DFT results

At the HSE06 on r2SCAN geometries level, a Zn atom (bonded to 4 O and 1 H; to 4 O without the defect; 2.12 Å from the defect) at interstitial H (charge -1; as H on metal; nearest metals In at 1.9 Å, Zn at 2.1 Å, Ga at 2.1 Å, Zn at 2.3 Å and In at 3.1 Å) in amorphous-phase InGaZnO4 (remark: such values missed their lab check; a learned potential made the glass; usually not the lowest form at this charge) shows a QCC C_Q for Zn-67 of 20.0 MHz. At the HSE06 on r2SCAN geometries level, a Zn atom (bonded to 4 O at 1.89 to 2.11 Å) in a-In–Ga–Zn–O with cation ratio In:Ga:Zn = 4:2:3 (quenched structure 3, no defects) (remark: such values missed their lab check; a learned potential made the glass; the sign means little, as η is near 1) shows a QCC C_Q for Zn-67 of -26.2 MHz. At the r²SCAN level, a Zn atom (bonded to 4 O and 1 H; to 4 O without the defect; 2.20 Å from the defect) at interstitial H (charge -1; as H on metal; nearest metals In at 1.8 Å, In at 1.9 Å, Zn at 2.2 Å, Zn at 2.9 Å and Zn at 3.2 Å) in amorphous In-Ga-Zn oxide (In:Ga:Zn = 1:1:2) (remark: such values missed their lab check; a learned potential made the glass; usually not the lowest form at this charge; includes a lasting rearrangement of the glass) shows a QCC C_Q for Zn-67 of -17.6 MHz and an asymmetry parameter of the nuclear quadrupole interaction of 0.73. According to HSE06 on r2SCAN geometries, a Zn atom (bonded to 4 O and 1 H; to 4 O without the defect; 2.01 Å from the defect) at interstitial H (charge -1; as H on metal; nearest metals Zn at 1.8 Å, In at 1.9 Å, Zn at 2.0 Å, Zn at 3.0 Å and In at 3.1 Å) in amorphous In-Zn mixed oxide with a molar In-to-Zn ratio of 1:1 (remark: such values missed their lab check; a learned potential made the glass; it may ionize in a larger cell; usually not the lowest form at this charge) has a QCC C_Q for Zn-67 of -7.6 MHz. According to r²SCAN, a Zn atom (bonded to 5 O; 2.62 Å from the defect) at an O vacancy holding one H (charge +1; as H on metal; the missing O was bonded to 2 In and 1 Ga; nearest metals In at 2.1 Å, In at 2.4 Å, Zn at 2.6 Å, Ga at 2.7 Å and Zn at 3.1 Å) in amorphous In-Ga-Zn oxide (In:Ga:Zn = 2:1:1) (remark: such values missed their lab check; a learned potential made the glass) has a QCC C_Q for Zn-67 of 2.1 MHz and an asymmetry parameter of the nuclear quadrupole interaction of 0.84. According to r²SCAN, a Zn atom (bonded to 4 O; 3.05 Å from the defect) at an O vacancy holding one H (charge +1; as H on metal; the missing O was bonded to 1 In and 2 Zn; nearest metals Zn at 1.8 Å, In at 2.0 Å, Zn at 3.0 Å, Zn at 3.1 Å and Ga at 3.1 Å) in amorphous In-Ga-Zn oxide (In:Ga:Zn = 1:1:4) (remark: such values missed their lab check; a learned potential made the glass) has a QCC C_Q for Zn-67 of 29.1 MHz and an asymmetry parameter of the nuclear quadrupole interaction of 0.33. According to HSE06 on r2SCAN geometries, a Zn atom (with a share of the trapped electrons; neighbours O at 1.95 and 1.96 Å; nearest metal In at 2.72 Å; 1.53 Å from the defect) at an O vacancy holding one H (charge -1; as H on metal; the missing O was bonded to 1 In and 3 Zn; nearest metals Zn at 1.5 Å, Zn at 2.0 Å, Zn at 2.1 Å, In at 2.1 Å and In at 3.5 Å) in amorphous In-Zn mixed oxide with a molar In-to-Zn ratio of 1:3 (remark: such values missed their lab check; a learned potential made the glass; it may ionize in a larger cell; metals trap two of the electrons, and in HSE06 such forms are almost never as stable as charge +1) has a QCC C_Q for Zn-67 of 42.3 MHz and an asymmetry parameter of the nuclear quadrupole interaction of 0.26. At the r²SCAN level, a Zn atom (bonded to 4 O; 2.88 Å from the defect) at an O vacancy holding one H (charge -1; as H on metal; the missing O was bonded to 1 In, 1 Ga and 1 Zn; nearest metals Ga at 1.6 Å, In at 2.2 Å, Zn at 2.9 Å, In at 3.3 Å and In at 3.5 Å) in a-In–Ga–Zn–O with cation ratio In:Ga:Zn = 5:1:6 (remark: such values missed their lab check; a learned potential made the glass; it may ionize in a larger cell; metals trap two of the electrons, and in HSE06 such forms are almost never as stable as charge +1) shows a QCC C_Q for Zn-67 of 41.8 MHz and an asymmetry parameter of the nuclear quadrupole interaction of 0.52.